Calculated properties

Compound & Symmetry & Functional & Result \\
\hline
NaP$_{2}$S$_{6}$Sc & Fdd2 & r2SCAN, without spin-orbit coupling, over all directions & m$_{e}$* 3.21 m₀ \\
NiZn$_{2}$ & P4/mmm & r2SCAN & density 7.19 g/cm^3; E$_{hull}$ (compound itself excluded from the hull) 33 meV/atom; E$_{coh}$ 2.70 eV/atom; density of states at the Fermi level 0.33 per eV per atom \\